Simulation summary

[HSE06] monoclinic As2Se3 (P21/c), germanium at the selenium position (Ge_Se), Wyckoff position 4e, coordinated by 2 As at 2.43 Å on average: nearest-neighbour distance dNN of Ge (neighbour: Se), charge +2 = 2.57 Å, Ge off-site displacement, q = +2 = 1.90 Å, nearest-neighbour distance dNN of Ge (neighbour: As), charge 0 = 2.46 Å, Ge off-site displacement, q = 0 = 0.60 Å, nearest-neighbour distance dNN of Ge (neighbour: As), charge -1 = 2.49 Å, Ge off-site displacement, q = -1 = 0.21 Å